Calculated properties

According to TPSS, Al2AsSb in R3m (+2% biaxial strain in the (11-20) plane) has a calculated smallest direct gap of 0.388 eV.

At the SevenNet-0 (machine-learned potential) level, potassium sodium telluride (K5NaTe3) in P-62m, hexagonal shows a shear modulus (Hill average) of 7.38 GPa, a Young's modulus (Hill average) of 19.41 GPa, an elastic constant C11 of 29.31 GPa, an elastic constant C12 of 16.10 GPa, an elastic constant C13 of 5.12 GPa and an elastic constant C33 of 47.26 GPa.

At the SevenNet-0 (machine-learned potential) level, Sn3Ge4Se4Te3 in R3m, rhombohedral shows an elastic constant C44 of 14.57 GPa, a Poisson's ratio (Hill average) of 0.305, a longitudinal speed of sound in a polycrystal of 3.094 km/s, a transverse speed of sound in a polycrystal of 1.640 km/s and an elastic Debye temperature of 179.6 K.

According to GGA-PBEsol, Ni2Cu3 intermetallic in C2/m, monoclinic (-3% [100] uniaxial strain, lateral dimensions fixed) has an energy relative to the unstrained cell of 11.68 meV/atom and a uniaxial stress, positive in tension of -11.41 GPa.

At the GGA-PBEsol level, barium strontium iridium oxide (BaSrIrO4) in I4mm, tetragonal ((001)-plane biaxial strain: -1.2%) shows a volume of 14.0 Å³/atom.

According to GGA-PBEsol, a sheet of hafnium vanadium selenide (HfVSe4) (uniaxial strain of -1% parallel to the shortest primitive vector) has a magnetic moment of 0.19 μB/atom.

According to PET-MAD-S 1.6 (machine-learned potential), magnesium mercury zinc telluride (Mg3Hg2ZnTe6) in P3m1, trigonal has a bulk modulus of 37 GPa.

According to EAM (force field), Pt4Au3 in R3m has a bulk modulus of 158 GPa.

At the revPBE level, gallium aluminum nitride (Ga2AlN3) in P3m1, trigonal (ε_[0001] = +1.6%, uniaxial) shows an energy relative to the unstrained cell of 3.199 meV/atom and a uniaxial stress, positive in tension of 5.474 GPa.

At the GGA-PBE level, PdAuCu2Sn2 in Cmmm (remark: doubtful) shows a density of states within about 0.4 eV of the Fermi level of 0.335 states/eV per atom.

At the GGA-PBE level, lanthanum bismuth aluminum oxide (LaBiAl2O6) in R32, rhombohedral shows a lattice constant a of 5.414 Å, a lattice constant c of 13.15 Å, a density of 7.430 g/cm³ and a mean distance to the nearest neighbour of 2.028 Å.

At the PET-OMat-S (machine-learned potential) level, PtCu2Al3 in Fmm2 (at 4.5 GPa) shows a volume of 13.9 Å³/atom.